DFT results

compound, system, method, remark, result
amorphous HfF4, "ligand transfer F* + SiCl2(CH3)2 → Cl* + SiFCl(CH3)2, which hands Cl to a top Hf atom (originally bonded to 6 F), 1.39 nm² cell", RPBE//r2SCAN+rVV10, not checked against measurements; one site of one small amorphous model, "energy of the most stable bound state found, relative to the separated reactants -0.33 eV; reaction energy from the deepest bound state found to the separated products 0.25 eV"
(01-12) surface of α-AlF3 at its hexacoordinate site, "ligand transfer F* + SiBr4 → Br* + SiFBr3, which hands Br to a top Al atom (originally bonded to 6 F), lateral cell area of 1.92 nm²", HSE06-D3(BJ)//r2SCAN+rVV10, not checked against measurements, "energy of the most stable bound state found, relative to the separated reactants -1.32 eV; reaction energy from the deepest bound state found to the separated products 1.16 eV"
fluorinated β-Ga2O3 (010) surface with an F coverage of 11.6 nm⁻², "ligand transfer F* + AlCl(CH3)2 → Cl* + AlF(CH3)2, which hands Cl to a top Ga atom (originally bonded to 3 F and 2 O; already with 2 Cl in place of as many F), lateral cell area of 1.37 nm²", HSE06-D3(BJ)//r2SCAN+rVV10, "not checked against measurements; the surface is metastable, as it has a lower form", "energy of the most stable bound state found, relative to the separated reactants -2.75 eV"